First-principles data

| Compound | Symmetry | Case | Theory | Remark | Result |
|---|---|---|---|---|---|
| Co4Ni3Cu3 | P3m1 | Al substituting for Co (site 3 of 4), 8.33% Al | r²SCAN | - | density of states within about 0.4 eV of the Fermi energy 0.844 states/eV per atom; spin polarization around the Fermi energy -63.29 %; net spin magnetization integrated over the cell 24.77 Bohr magnetons; maximum site-projected spin moment 1.916 Bohr magnetons |
| Co$_3$Ir$_3$Rh$_3$Ta$_2$V | P$\bar{1}$, No. 2 | - | r²SCAN | - | density of states within about 0.4 eV of the Fermi energy 0.623 states/eV per atom; Voigt–Reuss–Hill shear modulus 174.9 GPa; polycrystalline Young's modulus (Hill) 438.7 GPa; E$_{mix}$ (ref. VIrRhCo and TaIrRhCo, both Pmmm) 12.38 meV/atom; Voigt-Reuss-Hill Poisson ratio ν$_{VRH}$ 0.254; aggregate compressional wave velocity V$_P$ 5.904 km s⁻¹ |
| Ti3SnC | C2/m | - | r2SCAN+SOC | - | density of states within about 0.4 eV of the Fermi energy 0.933 states/eV per atom |
| MoCu$_5$ intermetallic | P4/mmm, No. 123 | palladium substituting for copper (PdCu) (site 2 of 3), 1 in 45 | HSE | doubtful | density of states within about 0.4 eV of the Fermi energy 0.393 states/eV per atom |